cubic Li2RhGa intermetallic [F-43m]
functional: r2SCAN meta-GGA
heat of formation: -0.49 eV/atom

trigonal manganese gallium iodide (MnGaI) [P-3m1]
functional: r2SCAN+rVV10
heat of formation: -0.28 eV/atom

orthorhombic potassium copper tantalum selenide (KCu2TaSe4) [Ama2]
functional: r2SCAN+rVV10
heat of formation: -0.83 eV/atom

triclinic iron chloride (Fe4Cl13) [P-1]
functional: r2SCAN+rVV10
heat of formation: -1.03 eV/atom